Computed values

TaN (space group P-6m2), Ar trapped at a vacancy of Ta, Ar next to 6 N and 8 Ta | r²SCAN | Ar vibrational energy ħω (lowest of three modes, frozen host lattice): 32 meV | Ar vibrational energy ħω (middle of three modes, frozen host lattice): 32 meV | vibrational quantum hν of Ar in a rigid host (stiffest of three modes): 42 meV